First-principles data

B2 C1 Zr2 (R$\bar{3}$m, rhombohedral) | r2SCAN | bulk modulus K 233 GPa
Ba4 Pd1 Pt3 Si4 (R3, rhombohedral) | PBEsol | bulk modulus K 78 GPa
As1 La1 Se4 Sr4 (I4/mmm, tetragonal) | r2SCAN+rVV10 | bulk modulus K 52 GPa
Ba3 O9 Rh2 (R$\bar{3}$c, rhombohedral) | r2SCAN | bulk modulus K 80 GPa